Simulation summary

GGA-PBEsol predicts that rock-salt NaBr in Fm-3m (on the r2SCAN+rVV10 structure) (remark: on the structure from r²SCAN+rVV10) has an electronic permittivity of 2.96. In experiments on it, the electronic permittivity is 2.6 (table mostly at 300 K).